DFT results

* β-TaNO (space group P21/c, no. 14): DFT (PBE) formation energy per atom -1.93 eV per atom
* nickel monosilicide (space group Fm-3m, no. 225): DFT-LDA (remark: doubtful: it includes the strain energy of another functional's geometry) formation energy per atom -0.03 eV per atom; vs expt.: NiSi (Pnma): formation enthalpy -20.5 kcal/mol (298 K, listed as formation energy)
* Zr5S7Se3 (space group P3m1, no. 156): r2SCAN+D3(BJ) (remark: doubtful: it includes the strain energy of another functional's geometry) formation energy per atom -1.78 eV per atom
* MnFeNi6 (space group Fm-3m): r2SCAN meta-GGA (remark: doubtful: it includes the strain energy of another functional's geometry) formation energy per atom -0.17 eV per atom
* CuSnO3 (space group Pca21): DFT (PBEsol) formation energy per atom -1.19 eV per atom
* TiFe2SrO6 (space group P4/mmm, no. 123): DFT (PBEsol) (remark: doubtful) formation energy per atom -1.77 eV per atom
* L12 Ni3Ge: r2SCAN meta-GGA (remark: doubtful: it includes the strain energy of another functional's geometry) formation energy per atom -0.26 eV per atom; vs expt.: formation enthalpy -117 kJ/mol, or -0.303 eV/atom
* RuCoNiSi6 (space group P3m1): PET-OMat-S (machine-learned potential) formation energy per atom -0.37 eV per atom
* Hg2GaAlO4 (space group P-3m1): MACE-MPA-0 (machine-learned potential) formation energy per atom -1.60 eV per atom
* Nb6BC3 (space group Amm2, no. 38): DFT (PBEsol) formation energy per atom -0.36 eV per atom
* rutile germanium dioxide, relaxed from the Pnnm structure: DFT (PBE) formation energy per atom -1.61 eV per atom; vs expt.: formation enthalpy -138.7 kcal/mol (tetragonal, 298 K)
* TiZr3O8 (space group Pm-3m, no. 221): r2SCAN meta-GGA formation energy per atom -3.50 eV per atom
* Pb8S3Se3Te2 (space group Pm, no. 6): rev-vdW-DF2 formation energy per atom -0.52 eV per atom
* MoW2O9 (space group Cmmm, no. 65): r2SCAN meta-GGA (remark: doubtful: it includes the strain energy of another functional's geometry) formation energy per atom -2.15 eV per atom
* GaAuSeTe (space group P4/mmm, no. 123): r2SCAN meta-GGA formation energy per atom -0.17 eV per atom
* BaAl2TiO6 (space group P4/mmm): rSCAN (remark: doubtful: it includes the strain energy of another functional's geometry) formation energy per atom -2.87 eV per atom
* Hf2Ag2O5 (space group P4/mmm, no. 123): MACE-MPA-0 (machine-learned potential) formation energy per atom -2.29 eV per atom
* HgZn5S3Te3 (space group P3m1, no. 156): PET-MAD-S 1.6 (machine-learned potential) formation energy per atom -0.61 eV per atom
* rutile vanadium dioxide: DFT (PBEsol) (remark: doubtful: it includes the strain energy of another functional's geometry) formation energy per atom -2.44 eV per atom; vs expt.: formation enthalpy -713 kJ/mol (tetragonal)
* CuNiSe2 (space group P3m1): DFT-LDA (remark: doubtful: it includes the strain energy of another functional's geometry) formation energy per atom -0.09 eV per atom
* InScCs2F6 (space group Fm-3m, no. 225): DFT-LDA (remark: doubtful: it includes the strain energy of another functional's geometry) formation energy per atom -3.35 eV per atom
* SiSn (space group P63/mmc): DFT (PBEsol) formation energy per atom 0.32 eV per atom
* iron palladium (space group P63/mmc, no. 194): MACE-MPA-0 (machine-learned potential) formation energy per atom 0.02 eV per atom
* Cs2TlFeF6 (space group Fm-3m): DFT (PBE) formation energy per atom -2.41 eV per atom
* nickel chloride, nanosheet: r2SCAN meta-GGA formation energy per atom -1.08 eV per atom
* orthorhombic indium monosulfide, relaxed from the Pnnm structure: DFT (PBE) (remark: doubtful: it includes the strain energy of another functional's geometry) formation energy per atom -0.51 eV per atom; vs expt.: formation enthalpy -138.1 kJ/mol (298.15 K)
* Pd4GeSi3 (space group Pm, no. 6): optB86b-vdW (remark: doubtful: it includes the strain energy of another functional's geometry) formation energy per atom -0.50 eV per atom
* GaB4N3As2 (space group Cm, no. 8): rev-vdW-DF2 formation energy per atom -0.20 eV per atom
* Ge2N2O (space group Cmc21): DFT (PBE) formation energy per atom -0.52 eV per atom
* TiTaHf2O8 (space group P-4m2, no. 115): MACE-MPA-0 (machine-learned potential) formation energy per atom -3.28 eV per atom
* NbTaS5 (space group Pm, no. 6): r2SCAN meta-GGA formation energy per atom -0.75 eV per atom
* HfSSe (space group R3m, no. 160): revTPSS (remark: doubtful: it includes the strain energy of another functional's geometry) formation energy per atom -1.30 eV per atom